{"compound": "K3SiBr7", "space_group": "P4/mbm", "method": "DFT-PBEsol", "formation energy [eV/atom]": -1.37}
{"compound": "InNi5", "space_group": "P-62m", "method": "SevenNet-0 (machine-learned potential)", "lowest optical phonon at the zone centre (negative if imaginary) [cm⁻¹]": 124.0}
{"compound": "rock-salt HfN", "space_group": "Fm-3m", "system": "+2.4% uniaxial strain along [111]", "method": "TASK", "density of states within about 0.2 eV of the Fermi level [states/eV per atom]": 0.283, "mean Fermi velocity [10⁵ m/s]": 11.33}
{"compound": "Ag2SnSe2Te", "space_group": "Cmc21", "system": "at a pressure of 1.5 GPa", "method": "DFT-HSE06", "longest distance from Ag to its first shell of neighbours [Å]": 2.799, "change in volume [%]": -3.297}
{"compound": "RbGeBi", "space_group": "P63mc", "method": "SevenNet-0 (machine-learned potential)", "formation energy [eV/atom]": -0.18}
{"compound": "La2FeCdO6", "space_group": "R-3", "method": "DFT-r2SCAN", "magnetic moment [μB/atom]": 0.40}
{"compound": "C3H6N8", "space_group": "P-1", "system": "at a pressure of 1 GPa", "method": "HSE06+D3(BJ)", "remark": "doubtful: the cell isn't fully relaxed", "calculated band gap [eV]": 5.28}
{"compound": "Sc5S6", "space_group": "C2/m", "method": "PET-OMat-S (machine-learned potential)", "lowest optical phonon at the zone centre (negative if imaginary) [cm⁻¹]": 144.8}
{"compound": "C3H3BrN2O3", "space_group": "P21/m", "system": "-0.5% biaxial strain parallel to (001)", "method": "HSE06+D3", "calculated band gap [eV]": 4.29}
{"compound": "L12 TiPt3", "space_group": "Pm-3m", "system": "uniaxial [110] strain of -2%", "method": "MEAM (force field)", "energy relative to the unstrained cell [meV/atom]": 4.824, "uniaxial stress, positive in tension [GPa]": -5.221}
{"compound": "AuInS2", "space_group": "P42/m", "method": "DFT (LDA)", "remark": "doubtful: it relaxed to a cell whose proportions differ from the given one's by over 8%", "hole mass (harmonic mean over directions) [m_e]": 0.729, "shear modulus (Hill average) [GPa]": 5.91, "Young's modulus (Hill average) [GPa]": 16.11, "elastic constant C11 [GPa]": 23.96, "elastic constant C12 [GPa]": 18.54}
{"compound": "germanium carbide", "space_group": "P63/mmc", "system": "uniaxial [0001] strain of -2.4%", "method": "GW (G₀W₀@HSE06)", "calculated band gap [eV]": 0.84}
{"compound": "B4N2PSb", "space_group": "Cm", "system": "-3% biaxial strain parallel to (100)", "method": "r2SCAN-L", "density of states within about 0.2 eV of the Fermi level [states/eV per atom]": 0.100}
{"compound": "HgAsP", "space_group": "C2", "system": "-1.2% uniaxial strain along [010]", "method": "DFT-PBEsol", "density of states within about 0.2 eV of the Fermi level [states/eV per atom]": 0.305, "uniaxial stress, positive in tension [GPa]": -1.349}
{"compound": "PbHgSe2", "space_group": "Pmc21", "method": "SCAN0", "calculated band gap [eV]": 2.23}
{"compound": "LaLuAl2O6", "space_group": "R32", "method": "DFT-PBEsol", "lowest optical phonon at the zone centre (negative if imaginary) [cm⁻¹]": -114.1, "mean electronic relative permittivity": 4.496, "long-wavelength refractive index (mean over directions)": 2.120, "birefringence (extraordinary less ordinary index)": -0.033}
{"compound": "Nb2TaVGe2", "space_group": "Immm", "method": "LDA (VWN)", "density of states within about 0.2 eV of the Fermi level [states/eV per atom]": 0.633}
{"compound": "Ba3ZnAs2O", "space_group": "P4/mmm", "method": "SevenNet-l3i5 (machine-learned potential)", "volume [Å³/atom]": 33.8}
{"compound": "ordered Y2Te0.75Se0.25", "space_group": "Amm2", "method": "DFT-r2SCAN", "elastic Debye temperature [K]": 263.6}
{"compound": "YAgCuGa", "space_group": "F-43m", "method": "DFT-PBEsol", "remark": "without LO-TO splitting", "highest zone-center phonon [cm-1]": 190}
{"compound": "MoRu3Ni2", "space_group": "Amm2", "system": "uniaxial [100] strain of +2%", "method": "HISS", "calculated band gap [eV]": 0.00}
{"compound": "AgHg2AlSe4", "space_group": "I-42m", "method": "OFR2", "calculated smallest direct gap [eV]": 0.163}
{"compound": "In3PAs2", "space_group": "Pm", "system": "Pm ordered phase, 50% dissimilar pairs", "method": "MS0", "remark": "doubtful: it includes the strain energy of another functional's geometry", "energy relative to the Pm order with 44% unlike pairs [meV/atom]": 0.016}
{"compound": "InBiS", "space_group": "C2/m", "method": "rev-vdW-DF2", "remark": "doubtful: the gap is so narrow that the bands may be inverted", "hole mass (harmonic mean over directions) [m_e]": 0.230}
{"compound": "Ca2ScVO6", "space_group": "P4/mmm", "method": "DFT-r2SCAN", "volume [Å³/atom]": 11.9}
{"compound": "epsilon-tantalum nitride", "space_group": "P-62m", "method": "PET-MAD-S 1.6 (machine-learned potential)", "formation energy [eV/atom]": -1.30, "expt.": "TaN (phase not stated): formation enthalpy -252 kJ/mol (298 K)"}
{"compound": "ordered In0.5Al0.5Cl3", "space_group": "C2", "method": "PET-OMat-S+D3(BJ) (machine-learned potential)", "formation energy [eV/atom]": -1.61}
{"compound": "MoNbCN", "space_group": "P4/mmm", "method": "DFT-PBEsol", "density [g/cm³]": 8.570, "mean distance to the nearest neighbour [Å]": 2.162, "lattice constant a [Å]": 3.103, "lattice constant c [Å]": 4.325, "mean distance from the Mo site to its 6 nearest neighbours [Å]": 2.183}
{"compound": "ordered Cs0.75Na0.25NbO3", "space_group": "Im-3m", "method": "SevenNet-0 (machine-learned potential)", "longitudinal speed of sound in a polycrystal [km/s]": 7.268, "transverse speed of sound in a polycrystal [km/s]": 4.181, "elastic Debye temperature [K]": 572.5}
{"compound": "Nb2Sn3S3Se7", "space_group": "P3m1", "method": "r2SCAN+rVV10", "density of states within about 0.4 eV of the Fermi level [states/eV per atom]": 0.299}
{"compound": "Ga5B3N7P", "space_group": "P3m1", "method": "rVV10", "lowest optical phonon at the zone centre (negative if imaginary) [cm⁻¹]": 29.91}
{"compound": "PbHg2S3", "space_group": "P3m1", "method": "MS0", "volume [Å³/atom]": 28.9}